Simulation summary

When TiNbRu2 intermetallic (#123) is calculated with GGA-PBE, the lattice constant a is 3.091 Å, the lattice constant c is 6.379 Å, the density is 9.344 g/cm³, the mean distance to the nearest neighbour is 2.681 Å and the shortest distance between two atoms is 2.656 Å.